DFT results

[r²SCAN+SOC + Boltzmann transport with a constant mean free path] AgMo6Se8 Chevrel phase, r2SCAN-optimized geometry (remark: the same calculation in r2SCAN missed its lab check): apparent carrier density from the size of the mean Hall coefficient at 295 K = 2.40 ×10²² cm⁻³, Hall mobility at 295 K per nm of mean free path = 0.635 cm²/(V s)
[PBEsol + Boltzmann transport with a constant mean free path] NiAs-type platinum monobismuthide, r2SCAN-optimized geometry (remark: the same calculation in r2SCAN missed its lab check): apparent carrier density from the size of the mean Hall coefficient at 295 K = 4.92 ×10²² cm⁻³, Hall mobility at 295 K per nm of mean free path = 1.29 cm²/(V s)
[HSE06 + Boltzmann transport with a constant mean free path] LiSn (P2/m), DFT-r2SCAN optimised structure, b0 < a0 < c0 (remark: the same calculation in r2SCAN missed its lab check; so anisotropic that a polycrystal's value can lie far from the mean): apparent carrier density from the size of the mean Hall coefficient at 295 K = 5.76 ×10²² cm⁻³, Hall mobility at 295 K per nm of mean free path = 0.804 cm²/(V s)
[r²SCAN + Boltzmann transport with a constant mean free path] NiSbZr (Pnma), DFT-r2SCAN optimised structure, b0 < a0 < c0 (remark: this method missed its lab check): apparent carrier density from the size of the mean Hall coefficient at 295 K = 1.72 ×10²² cm⁻³, Hall mobility at 295 K per nm of mean free path = 1.69 cm²/(V s)